LiRhAl2 intermetallic (Fm-3m, No. 225)
functional: rSCAN
DOS within ~0.2 eV of E_F: 0.351 states/eV per atom
average electron speed at the Fermi level: 8.508 10⁵ m/s

barium tungsten oxide BaWO3 (Pm-3m, No. 221)
functional: LDA
remark: doubtful: it includes the strain energy of another functional's geometry
formation energy per atom: -2.76 eV per atom

GeSi4C4Sn (P3m1, No. 156), (11-20) in-plane biaxial strain of -0.8%
functional: LDA
DOS within ~0.2 eV of E_F: 0.137 states/eV per atom

ZnSiN2 (zinc silicon nitride) (P-6m2, No. 187)
functional: rSCAN
DOS within ~0.2 eV of E_F: 0.260 states/eV per atom
average electron speed at the Fermi level: 5.158 10⁵ m/s